{"formula": "hexagonal silicon carbide", "sg": "P63mc, no. 186", "case": "substitutional N on the Si site at the Si-core 90° Shockley partial in the basal plane, 4H polytype, Burgers vector 1/3⟨1-100⟩, line along ⟨11-20⟩, glide plane (0001), core structure: glide set, with the double-period reconstruction, one defect per 12.3 Å of line", "xc": "HSE06 on r²SCAN geometries", "remark": "the same calculation in r2SCAN missed its lab check in Si", "E_b to the dislocation (E_b > 0 attractive), E_F − E_VBM = 0.6 eV [eV]": 2.75, "E_b to the dislocation (E_b > 0 attractive), E_F − E_VBM = 2.91 eV [eV]": 3.60}
{"formula": "cubic silicon", "sg": "Fd-3m, no. 227", "case": "Cr substituting for Si at an undissociated screw dislocation, Burgers vector 1/2⟨110⟩, line along ⟨110⟩, core structure: glide set, reconstructed with a double period, one defect per 15.4 Å of line", "xc": "r2SCAN", "remark": "this method missed its lab check", "E_b to the dislocation (E_b > 0 attractive), E_F − E_VBM = 0.21 eV [eV]": 0.85, "E_b to the dislocation (E_b > 0 attractive), E_F − E_VBM = 0.57 eV [eV]": 1.21}
{"formula": "cubic gallium arsenide", "sg": "F-43m, no. 216", "case": "interstitial O at the full screw dislocation core, Burgers vector 1/2⟨110⟩, line along ⟨110⟩, core structure: glide set, reconstructed with a double period, one defect per 16.0 Å of line", "xc": "HSE06 on r²SCAN geometries", "remark": "the same calculation in r2SCAN missed its lab check in Si", "binding energy to the dislocation in charge state 0 (positive = attractive) [eV]": 2.21}